Simulation summary

We ran PBEsol on Sc4AlInN6 (Pm) and found that its isotropic shear modulus μ (Hill approximation) is 138.6 GPa, its Hill-averaged Young's modulus is 341.1 GPa, its highest phonon frequency at q = 0 for the cell used in the calculation is 671.1 1/cm and its ΔE_mix vs. P21/m Sc₂InN₃ and P21/m Sc₂AlN₃ is 26.03 meV/atom.
When a neutral Cu-on-Ag antisite in PdAgCu2 (P4/mmm) (32-atom cell) is calculated with PBEsol, the DOS near E_F (about ±0.4 eV) is 0.322 states/eV per atom.
When the (111) face of face-centered cubic Au (7.1 Å slab) is calculated with PBEsol, the surface energy per unit area is 1.02 J/m². As measured, Au (fcc, Fm-3m) has a mean surface energy of 1.4 J/m² (solid surface tension).
When a (0001) film of GaP (~13 Å thick, outermost Ga replaced by B) is calculated with PBE, the DOS near E_F (about ±0.2 eV) is 0.449 states/eV per atom.
When the (110) face of NbC (F4̄3m) (5.1 Å slab) is calculated with PBE, the surface energy per unit area is 1.93 J/m². Measurements on NbC (Fm-3m) find a mean surface energy of 2.35 J/m².
We ran PET-OMat-S+D3(BJ) (machine-learned potential) on Se at the Br position (Se_Br) (next to 2 Hg) in CdHgBr₄ (P4̄m2) ((001)-oriented, in-plane biaxial strain of +0.75%, 1 of 16 sites doped) and found that its substitutional energy is 1.77 eV.
We ran WC on a neutral Al-on-vanadium antisite (Al_V) in V₂AlC MAX phase (32-site supercell) and found that its DOS near E_F (about ±0.4 eV) is 0.527 states/eV per atom.
We ran r2SCAN on PbSnSe₂ (R3̄m) and found that its length of lattice vector a is 4.312 angstrom, its unit cell dimension c is 21.14 angstrom, its volumetric mass density is 7.078 g/cm3, its average nearest-neighbor distance ⟨d_NN⟩ is 3.034 angstrom and its minimum interatomic distance is 3.018 angstrom.
We ran rSCAN on a neutral H interstitial in chalcopyrite CuGaS2 (I-42d) (32-atom cell) (remark: doubtful) and found that its total magnetization of the cell is 1 Bohr magnetons.
We ran PET-OMAD-S (machine-learned potential) on SnGe3 (P3m1) and found that its volume per atom is 25.7 Å³ per atom.
When the (010) face of Rb₂CaHfSe₄ (C2/m) (8.1 Å slab) is calculated with LDA (remark: doubtful: it includes the strain energy of another functional's geometry), the surface energy per unit area is 0.47 J/m².
When a (110) film of InTe (~13 Å thick, outermost In replaced by Hg) is calculated with LDA, the workfunction is 4.82 eV.
We ran PET-MAD-S 1.6 (machine-learned potential) on Al substituting for Ga in In2GaSb2As (Cm) (1 in 6) and found that its substitutional energy is -0.14 eV.
We ran PBE0@PBE on RbBa₂PCl₂ (P6̄m2) and found that its computed lowest direct band-gap energy E_dir is 2.806 eV.
When a neutral Al-on-Ta antisite (site 1 of 3) in TiTa3Al2C2 (P3m1) (32-atom cell, from the pure elements) is calculated with vdW-DF-C09 (remark: doubtful: it includes the strain energy of another functional's geometry), the E_form is 1.97 eV.
When Cu3Ni5 (I4/mmm) is calculated with PBE, the formation energy is 0.04 eV atom⁻¹.
We ran PBE on the (10-10) surface of ZrTi2N3 (P-3m1) (8.0 Å film) (remark: doubtful: it includes the strain energy of another functional's geometry) and found that its surface energy per unit area is 2.61 J/m².
We ran r2SCAN on the (100) face of PtNiGe₂ (Pmn2₁) (7.2 Å slab) and found that its workfunction is 4.79 eV.
When Ni₂Cu₃ (Immm) is calculated with EAM (force field), the lowest zone-centre optic mode frequency (negative when imaginary) is 92.94 1/cm.
We ran PBE on Cr₃GeN (P4̄2₁m) and found that its length of lattice vector a is 5.294 angstrom, its unit cell dimension c is 3.994 angstrom, its volumetric mass density is 7.197 g/cm3, its average nearest-neighbor distance ⟨d_NN⟩ is 2.046 angstrom and its minimum interatomic distance is 1.926 angstrom. As measured, it has a = 5.375, c = 4.012 Å (tetragonal, X-ray diffraction).
When the (112̄0) face of NaLiCl₂ (R3̄m) (9.4 Å slab) is calculated with r2SCAN, the electron affinity (EA) is 1.24 eV.
We ran MACE-MPA-0+D3(BJ) (machine-learned potential) on BaSrZrPbO₆ (F4̄3m) and found that its highest phonon frequency at q = 0 for the cell used in the calculation is 755.0 1/cm.
We ran LDA on the (001) face of PbCl2-type ThS₂ (12.8 Å slab) and found that its electron affinity (EA) is 3.90 eV.
We ran LDA on the (010) surface of alpha-ScHO2 (Pnma) (8.1 Å film) and found that its computed energy band gap is 3.83 eV.
We ran MACE-MPA-0 (machine-learned potential) on the (001) face of orthorhombic LaScO₃ (Pnma) (11.4 Å slab) and found that its surface energy per unit area is 1.10 J/m².
We ran r2SCAN+D3(BJ) on the (0001) face of 4H-Ge (19.7 Å thick hydrogen-passivated film) (remark: doubtful: it includes the strain energy of another functional's geometry) and found that its E_surf with the bulk solid and H₂ molecules as reference states is 0.389 J/m².
We ran LDA on a neutral Ga interstitial (Gaᵢ) in In₃GaP₂As₂ (P3m1) (pure-element reservoirs, 32-atom supercell) (remark: doubtful: it includes the strain energy of another functional's geometry) and found that its E_form is 1.74 eV.
When a neutral Si-on-Ge antisite (Si_Ge) in GeSi₃O₈ (P2/m) (48-site supercell) is calculated with HSE06+D3(BJ), the computed widest DOS gap near the Fermi level E_F is 6.212 eV and the computed gap between the highest occupied and lowest unoccupied levels is 6.212 eV.
When the (101̄0) face of wurtzite CdSe (14.9 Å slab) is calculated with HSE06@PBE, the electron affinity (EA) is 4.40 eV. Experiment gives CdSe (wurtzite, P63mc) an electron affinity of 4.95 eV (300 K).
We ran r2SCAN+D3(BJ) on a sheet of SnPtS₂Se₂ (P2/m) (2-layer stack) and found that its average nearest-neighbor distance ⟨d_NN⟩ is 2.465 angstrom, its thickness d from the bottommost to the topmost atom is 8.660 angstrom and its mean interlayer d-spacing is 5.785 angstrom.
When Ca₂TiSnO₆ (I4/m) is calculated with SevenNet-l3i5+D3(BJ) (machine-learned potential), the formation energy is -2.76 eV atom⁻¹.
When a sheet of PbSnO2 (P4mm) (1 layer) is calculated with r2SCAN, the computed lowest direct band-gap energy E_dir is 3.014 eV.